DFT results

1. amorphous SiO$_{2}$ with 4.1×10¹⁴ OH/cm², reaction O-H* + Hf(NMe2)4 → O-Hf(NMe2)3* + HNMe2 (Hf(NMe2)4 = tetrakis(dimethylamido)hafnium) at a full inhibitor layer of 1,3-diisopropylimidazol-2-ylidene (bound by IiPr + H* → C9H17N2*; 0.7 per nm²), lateral cell area 1.45 nm², under 10 Pa of gas: transition-state theory on rev-vdW-DF2//r2SCAN+rVV10 (remark: not checked against measurements; from a constrained structure, not a true saddle; one patch of a glass that a learned potential made; the slab has a lower form; with estimated vibrations) Arrhenius activation energy of the reaction from the adsorbed state (250 °C) 0.20 eV, log10 of the rate constant of the reaction from the adsorbed state in s⁻¹ (250 °C) 11.2, log10 of the reverse rate constant in s⁻¹ (250 °C) 3.4, log10 of the reaction probability per collision (250 °C) -0.5